Calculated properties

Calculations on AlN (P63mc) (WZ, (10-10)[0001] shear loading, other σij = 0) with RPBE yield a true (Cauchy) shear stress when sheared by 1.4% of 1.54 GPa, a true (Cauchy) shear stress when sheared by 3.5% of 3.86 GPa, a true (Cauchy) shear stress when sheared by 7% of 7.68 GPa, a true (Cauchy) shear stress when sheared by 10.5% of 11.4 GPa, a true (Cauchy) shear stress when sheared by 14% of 15.0 GPa and a true (Cauchy) shear stress when sheared by 17.5% of 18.3 GPa.
Calculations on the 8-formula-unit anatase TiO2 cell containing 2 Al_Ti and 2 F_O (lowest-energy configuration found, zero stress, space group P2221, axes of the ideal anatase cell with a ≤ b) with PBEsol on r²SCAN+rVV10 geometries (remark: this method missed its lab check) yield an optical dielectric constant ε_opt (E ∥ a) of 5.72, a b-axis optical permittivity of 5.72 and a high-frequency dielectric constant along c of 4.74.
Calculations on the gas-phase dissociative ionization e⁻ + Cu(dmap) → Cu⁺ + dmap + 2 e⁻ (dmap: 1-dimethylamino-2-propoxo) with r²SCAN-D4//ωB97X-D3(BJ) (remark: not checked against measurements) yield an Eth (thermochemical, 0 K) of 11.17 eV.
With HSE06 on r²SCAN geometries, we obtain for an O atom (bonded to 2 In and 2 Zn at 1.94 to 2.43 Å) in amorphous InGaZnO4 of low density (5.24 g/cm³) (defect-free, quenched sample 7) (remark: such values missed their lab check; a learned potential made the glass) a C_Q(¹⁷O) of 2.39 MHz.
With RPBE//rev-vdW-DF2, we obtain for the reaction Ti(N(CH3)2)2Cl2* + H* → Ti(N(CH3)2)2Cl* + HCl* on Al-terminated Al3Ti(110) (remark: this method puts whole depositions too far uphill) a ΔrE for separately adsorbed species of 0.93 eV.
Calculations on an O atom (neighbours Ga at 1.87 Å (which has 4 O), Zn at 1.96 Å (4 O), In at 2.20 Å (5 O); H at 2.24 Å; 2.24 Å from the defect) at an O vacancy holding two H (charge +1; as two H on metals; the missing O was bonded to 1 In, 1 Ga and 1 Zn; nearest metals Zn at 1.7 Å, Ga at 2.0 Å, In at 2.3 Å, Ga at 2.8 Å and Zn at 3.6 Å) in amorphous InGaZnO_x (In/Ga/Zn molar ratio 2/1/1) with HSE06 on r²SCAN geometries (remark: a learned potential made the glass; the structure isn't a minimum in HSE06; this form is never the stable one in HSE06) yield an isotropic ¹⁷O hyperfine constant a_iso of -22.3 MHz, a principal ¹⁷O HFCC (smallest in magnitude) of -4.1 MHz, a principal value of A(¹⁷O) with the second-largest magnitude of -4.4 MHz and a principal value of A(¹⁷O) with the largest magnitude of -58.5 MHz.
With PBEsol, we obtain for SrTiO3 (perovskite, 8 f.u. cell, 4 Ba in place of Sr) (one quasi-random cell, stress-free, space group Cc) (remark: not checked against measurements) a calculated VBM–CBM gap of 2.10 eV.
Calculations on the reaction Ru(tmm)(CO)3 → Ru(tmm)(CO)2* + CO (Ru(tmm)(CO)3 = tricarbonyl(trimethylenemethane)ruthenium) at a full inhibitor layer of (tert-butyl)(dimethylamino)dimethylsilane (bound by SiMe2(tBu)(NMe2) + H* → SiC6H15* + C2H7N; 2.1 per nm²), less one molecule per cell, on a-SiO2 with a surface OH coverage of 4.1 per nm² (supercell area of 1.45 nm²) with r²SCAN+rVV10 (remark: one patch of a glass that a learned potential made; the slab has a lower form) yield a r‡(Ru–O) for the reacting atoms of 2.86 Å and a r‡(Ru–C) for the reacting atoms of 2.86 Å.